| compound | case | functional | remark | result |
|---|---|---|---|---|
| α-cristobalite SiO2(101) with 4.9 Si-H per nm² | reaction Si-H* + Hf(NEtMe)4 → Si-Hf(NEtMe)3* + HNEtMe (Hf(NEtMe)4 = tetrakis(ethylmethylamido)hafnium), 1.63 nm² cell | r2SCAN+rVV10 | - | length of the new Hf-Si bond in the product 2.77 Å |
| bare TiN(100) | reaction WOCl4 → WOCl3* + Cl* at a full inhibitor layer of butanethiol (bound by BuSH → C4H9S* + ½ H2; 5.6 per nm²), less one molecule per cell,, 1.78 nm² cell, gas at 10 Pa | transition-state theory on rev-vdW-DF2//r2SCAN+rVV10 | not checked against measurements; other bonds change too; the adsorbed precursor is ionized, so this holds only at about one per cell; the inhibitors move aside, over an unknown barrier; the reference layer relaxed to a lower form; the top may be a constrained point on the way into the layer; with estimated vibrations | log10 of the rate constant of the reaction from the adsorbed state in s⁻¹ (400 °C) 2.5 |
| amorphous HfO2 with 6.7×10¹⁴ OH/cm² | reaction O-H* + Mo(NMe2)4 → O-Mo(NMe2)3* + HNMe2 (Mo(NMe2)4 = tetrakis(dimethylamido)molybdenum), 1.19 nm² supercell | rev-vdW-DF2//r2SCAN+rVV10 | not checked against measurements; one patch of a glass that a learned potential made; the path was followed in a higher electronic state | reaction energy (from the separated reactants to the adsorbed products) -1.55 eV; desorption energy of the gaseous product 0.76 eV |
| bare (110) face of tungsten | reaction [C6H5N]H* + Ta(NMe2)5 → [C6H5N]Ta(NMe2)4* + HNMe2 (Ta(NMe2)5 = pentakis(dimethylamido)tantalum) at a full inhibitor layer of aniline (bound by aniline → C6H6N* + ½ H2; 2.7 per nm²), 1.48 nm² supercell | optB88-vdW//r2SCAN+rVV10 | not checked against measurements | transition-state energy (relative to the separated reactants) 0.65 eV; activation barrier (from the adsorbed state) 1.87 eV; reaction energy (from the separated reactants to the adsorbed products) 0.04 eV; reaction energy (from the separated reactants to the separated products) 0.40 eV |
| bare (111) face of copper | reaction [C8H17S]* + RuO4 → [C8H17S]ORuO3* at a full inhibitor layer of 1-octanethiol (bound by OctSH → C8H17S* + ½ H2; 6.1 per nm²), 1.48 nm² supercell | rev-vdW-DF2//r2SCAN+rVV10 | not checked against measurements; from a constrained structure, not a true saddle; the top may be a constrained point on the way into the layer | transition-state energy (relative to the separated reactants) 1.81 eV |
| bare (0001) face of ruthenium | reaction Ni(dmap)2 → Ni(dmap)* + dmap* (Ni(dmap)2 = bis(1-dimethylamino-2-propoxo)nickel), 1.57 nm² supercell | optB88-vdW//r2SCAN+rVV10 | r2SCAN+rVV10 missed its lab check on barriers; the saddle may be that of another motion | transition-state energy (relative to the separated reactants) -2.89 eV |